LAK predicts that TiAs2-type hafnium diantimonide (r2SCAN-optimized geometry with lattice parameters c < a < b) has a ballistic conductance per area (across the (111) plane) of 0.0922 ×10¹⁵ S/m².
r2SCAN meta-GGA predicts that L21 ScAu$_2$In (relaxed using the r2SCAN functional) has a ballistic conductance per area (across the (001) plane) of 0.653 ×10¹⁵ S/m², a ballistic conductance per area (across the (110) plane) of 0.661 ×10¹⁵ S/m² and a ballistic conductance per area (across the (111) plane) of 0.705 ×10¹⁵ S/m².
HSE06 hybrid DFT gives B20 CoSi (P213) (remark: not checked against measurements; this method has a lower state, which isn't used) a ballistic conductance per area (across the (001) plane) of 0.0234 ×10¹⁵ S/m², a ballistic conductance per area (across the (110) plane) of 0.0233 ×10¹⁵ S/m², a ballistic conductance per area (across the (111) plane) of 0.0234 ×10¹⁵ S/m² and a ballistic conductance per area (mean over all planes) of 0.0233 ×10¹⁵ S/m².
HSE06 hybrid DFT gives Hf$_3$Te$_2$ (I4/mmm) (relaxed using the r2SCAN functional) (remark: without dispersion, so weakly bound layers or chains may lie too far apart) a ballistic conductance per area (across the (001) plane) of 0.0656 ×10¹⁵ S/m², a ballistic conductance per area (across the (100) plane) of 0.333 ×10¹⁵ S/m², a ballistic conductance per area (across the (110) plane) of 0.322 ×10¹⁵ S/m², a ballistic conductance per area (across the (101) plane) of 0.327 ×10¹⁵ S/m² and a ballistic conductance per area (across the (111) plane) of 0.320 ×10¹⁵ S/m².
LAK predicts that dicopper antimonide (Cu$_2$Sb) (P4/nmm) (remark: not checked against measurements) has a ballistic conductance per area (across the (001) plane) of 0.544 ×10¹⁵ S/m², a ballistic conductance per area (across the (100) plane) of 0.690 ×10¹⁵ S/m², a ballistic conductance per area (across the (110) plane) of 0.678 ×10¹⁵ S/m², a ballistic conductance per area (across the (101) plane) of 0.642 ×10¹⁵ S/m², a ballistic conductance per area (across the (111) plane) of 0.648 ×10¹⁵ S/m² and a ballistic conductance per area (mean over all planes) of 0.636 ×10¹⁵ S/m².
LAK predicts that In$_5$Bi$_3$ (I4/mcm) (relaxed using the r2SCAN functional) (remark: without dispersion, so weakly bound layers or chains may lie too far apart) has a ballistic conductance per area (across the (001) plane) of 0.320 ×10¹⁵ S/m², a ballistic conductance per area (across the (100) plane) of 0.394 ×10¹⁵ S/m², a ballistic conductance per area (across the (110) plane) of 0.383 ×10¹⁵ S/m², a ballistic conductance per area (across the (101) plane) of 0.381 ×10¹⁵ S/m² and a ballistic conductance per area (across the (111) plane) of 0.384 ×10¹⁵ S/m².
r2SCAN meta-GGA predicts that BaIn (Cmcm) (r2SCAN-optimized geometry with lattice parameters c < a < b) has a ballistic conductance per area (across the (111) plane) of 0.128 ×10¹⁵ S/m².
r2SCAN meta-GGA gives HgIn (R-3m) (r2SCAN structure) a ballistic conductance per area (across the (0001) plane) of 0.971 ×10¹⁵ S/m², a ballistic conductance per area (across the (10-10) plane) of 0.873 ×10¹⁵ S/m², a ballistic conductance per area (across the (11-20) plane) of 0.852 ×10¹⁵ S/m² and a ballistic conductance per area (across the (10-11) plane) of 0.884 ×10¹⁵ S/m².
LAK predicts that SrHg$_2$ (Imma) (r2SCAN-relaxed structure, a < b < c) has a ballistic conductance per area (across the (001) plane) of 0.383 ×10¹⁵ S/m², a ballistic conductance per area (across the (100) plane) of 0.384 ×10¹⁵ S/m², a ballistic conductance per area (across the (010) plane) of 0.371 ×10¹⁵ S/m², a ballistic conductance per area (across the (110) plane) of 0.416 ×10¹⁵ S/m², a ballistic conductance per area (across the (101) plane) of 0.394 ×10¹⁵ S/m² and a ballistic conductance per area (across the (011) plane) of 0.418 ×10¹⁵ S/m².
DFT (PBEsol) gives CaPd$_5$ (P6/mmm) (remark: not checked against measurements) a ballistic conductance per area (across the (0001) plane) of 0.933 ×10¹⁵ S/m², a ballistic conductance per area (across the (10-10) plane) of 0.645 ×10¹⁵ S/m², a ballistic conductance per area (across the (11-20) plane) of 0.663 ×10¹⁵ S/m², a ballistic conductance per area (across the (10-11) plane) of 0.899 ×10¹⁵ S/m² and a ballistic conductance per area (mean over all planes) of 0.813 ×10¹⁵ S/m².
LAK predicts that MoPt$_2$ (Immm) (r2SCAN-relaxed structure, a < b < c) (remark: the lattice has imaginary phonons at 295 K in one or more functionals) has a ballistic conductance per area (across the (001) plane) of 0.603 ×10¹⁵ S/m², a ballistic conductance per area (across the (100) plane) of 1.22 ×10¹⁵ S/m², a ballistic conductance per area (across the (010) plane) of 0.751 ×10¹⁵ S/m², a ballistic conductance per area (across the (110) plane) of 1.08 ×10¹⁵ S/m², a ballistic conductance per area (across the (101) plane) of 1.18 ×10¹⁵ S/m² and a ballistic conductance per area (across the (011) plane) of 0.721 ×10¹⁵ S/m².
LAK predicts that YMgAg (P-62m) (relaxed using the r2SCAN functional) has a ballistic conductance per area (across the (0001) plane) of 0.649 ×10¹⁵ S/m², a ballistic conductance per area (across the (10-10) plane) of 0.384 ×10¹⁵ S/m², a ballistic conductance per area (across the (11-20) plane) of 0.384 ×10¹⁵ S/m² and a ballistic conductance per area (across the (10-11) plane) of 0.639 ×10¹⁵ S/m².
LAK gives SrHg$_3$ (P6$_3$/mmc) (relaxed using the r2SCAN functional) a ballistic conductance per area (across the (0001) plane) of 0.622 ×10¹⁵ S/m², a ballistic conductance per area (across the (10-10) plane) of 0.501 ×10¹⁵ S/m², a ballistic conductance per area (across the (11-20) plane) of 0.515 ×10¹⁵ S/m² and a ballistic conductance per area (across the (10-11) plane) of 0.581 ×10¹⁵ S/m².
DFT (PBEsol) predicts that Mg3Pd (P63cm) (r2SCAN structure) has a ballistic conductance per area (across the (0001) plane) of 0.635 ×10¹⁵ S/m², a ballistic conductance per area (across the (10-10) plane) of 0.583 ×10¹⁵ S/m², a ballistic conductance per area (across the (11-20) plane) of 0.599 ×10¹⁵ S/m² and a ballistic conductance per area (across the (10-11) plane) of 0.627 ×10¹⁵ S/m².
r2SCAN+SOC predicts that Al$_6$Re (Cmcm) (after r2SCAN structural relaxation, unit cell with b < a < c) has a ballistic conductance per area (across the (111) plane) of 0.254 ×10¹⁵ S/m².
DFT (PBEsol) predicts that Y$_2$Pt (Pnma) (after r2SCAN structural relaxation, unit cell with b < a < c) has a ballistic conductance per area (across the (001) plane) of 0.352 ×10¹⁵ S/m², a ballistic conductance per area (across the (100) plane) of 0.268 ×10¹⁵ S/m², a ballistic conductance per area (across the (010) plane) of 0.457 ×10¹⁵ S/m², a ballistic conductance per area (across the (110) plane) of 0.409 ×10¹⁵ S/m², a ballistic conductance per area (across the (101) plane) of 0.298 ×10¹⁵ S/m² and a ballistic conductance per area (across the (011) plane) of 0.436 ×10¹⁵ S/m².